With HSE06 ΔSCF on r2SCAN geometries, we obtain for the nearest metal to an H on metal at interstitial H (charge -1) in amorphous In-Zn oxide (In:Zn = 1:5) (remark: not checked against measurements; a learned potential made the glass; some sites aren't minima in HSE06; some sites include a lasting rearrangement of the glass; most sites probably have a lower form) an intersite spread in the chemical shift of the Zn 2p photoelectron binding energy (1σ, restricted to the 22 sites where that atom is Zn) of 0.27 eV.